With r2SCAN+rVV10, we obtain for the (11-20) surface of (SOF3)(BF4) (R3m) a surface energy of 0.17 J/m².
With r2SCAN+rVV10, we obtain for Cs₂CdGeTe₄(012) (Pca2₁, orthorhombic) a surface energy of 0.29 J/m².
Calculations on LiCd₃(111) (Pm-3m, cubic) with LDA yield a surface energy of 0.65 J/m².
Calculations on the (001) surface of Ra4Pb3Sn (Pmm2) (another cut) with r²SCAN yield a surface energy of 0.26 J/m².
Calculations on Pb₂TiVO₆(011) (Ima2, orthorhombic) with r2SCAN+U yield a surface energy of 0.58 J/m².
With r²SCAN, we obtain for FeB-type zirconium monogermanide(110) a surface energy of 1.49 J/m².
Calculations on the (111) surface of InGa3N4 (P-43m) with r2SCAN+rVV10 (remark: may be polar) yield a surface energy of 2.29 J/m².
With r²SCAN, we obtain for the (201) surface of Sc3Se4 (Cmmm) a surface energy of 0.46 J/m².
Calculations on the (310) surface of BaPd4Sb4 (I4/m) with r²SCAN yield a surface energy of 0.53 J/m².
With r²SCAN, we obtain for a (011) slab of liberite (lithium beryllium silicate) (remark: may be polar) a surface energy of 1.04 J/m².
Calculations on the (3-1-21) surface of BaSr3In5Ga3Ge15 (R3) with r²SCAN (remark: may be polar) yield a surface energy of 0.74 J/m².
With r²SCAN, we obtain for Ti₄GeB₂N₂(20-21) (P-6m2, hexagonal) a surface energy of 2.08 J/m².
With r²SCAN, we obtain for a (11-20) slab of bromellite (beryllium monoxide) a surface energy of 1.62 J/m².
With r2SCAN+rVV10, we obtain for FeTeSe(011) (Pmn2₁, orthorhombic) (no spin) (remark: may be polar) a surface energy of 1.28 J/m².
With r2SCAN+rVV10, we obtain for Tl₂W₃Te₇I₆(11-20) (P31m, trigonal) a surface energy of 0.16 J/m².
Calculations on Sn₃Te₂Se(010) (Cm, monoclinic) with r2SCAN+rVV10 yield a surface energy of 0.43 J/m².